Calculated properties

rhombohedral indium monosulfide (space group R3m, No. 160), cell parameters taken from InSe by r²SCAN => computed band gap 0.75 eV; vs experiment: unstrained InS (β, orthorhombic, Pnnm): band gap = 2.07 eV (indirect)